TiZrBa2O6 (Amm2), uniaxial [100] strain of +1%
functional: PET-MAD-S 1.6 (machine-learned potential)
strain energy per atom: 0.981 meV atom⁻¹
uniaxial stress (+ tensile, − compressive): 2.261 GPa

HgCdMgSe3 (P3m1), ε_biax = -1.6% in the (11-20) plane
functional: MACE-MPA-0 (machine-learned potential)
strain energy per atom: 3.089 meV atom⁻¹
average in-plane stress (tensile positive): -1.044 GPa

zinc-blende GeC (F-43m), +2% biaxial strain in the (001) plane, other dimensions held
functional: PBEsol
strain energy per atom: 12.26 meV atom⁻¹
average in-plane stress (tensile positive): 8.065 GPa

NbAsO5 (P4/nmm), uniaxial [110] strain of -1%
functional: PBE
strain energy per atom: 0.592 meV atom⁻¹
uniaxial stress (+ tensile, − compressive): -1.304 GPa

θ-Al2O3 (C2/m), +1.5% equibiaxial strain in (001), other strain components zero
functional: PBE
strain energy per atom: 5.825 meV atom⁻¹
average in-plane stress (tensile positive): 6.295 GPa

Al2CuAg (R3m), +2% equibiaxial strain in (11-20), other strain components zero
functional: PET-MAD-S 1.6 (machine-learned potential)
strain energy per atom: 8.147 meV atom⁻¹
average in-plane stress (tensile positive): 4.133 GPa

GaIn3N4 (Pm), uniaxial [010] strain of +3%
functional: r2SCAN
strain energy per atom: 6.881 meV atom⁻¹
uniaxial stress (+ tensile, − compressive): 5.040 GPa

hcp Ru (P6_3/mmc), +2.25% equibiaxial strain in (0001), other strain components zero
functional: PET-MAD-S 1.6 (machine-learned potential)
strain energy per atom: 24.98 meV atom⁻¹
average in-plane stress (tensile positive): 12.59 GPa

W3TiC2N2 (P3m1), uniaxial [1-100] strain of +0.8%
functional: PET-OMAD-S (machine-learned potential)
strain energy per atom: 0.986 meV atom⁻¹
uniaxial stress (+ tensile, − compressive): 3.905 GPa

InGa3S4 (P3m1), +3% uniaxial strain along [1-100], other dimensions held
functional: LDA
strain energy per atom: 6.291 meV atom⁻¹
uniaxial stress (+ tensile, − compressive): 3.032 GPa

ReO3-type WO3, ε_biax = +1.6% in the (110) plane
functional: WC
strain energy per atom: 9.840 meV atom⁻¹
average in-plane stress (tensile positive): 6.928 GPa

Ti2ZrHfSi8 (Cm), +1% equibiaxial strain in (001), other strain components zero
functional: PET-OMAD-S (machine-learned potential)
strain energy per atom: 3.159 meV atom⁻¹
average in-plane stress (tensile positive): 3.315 GPa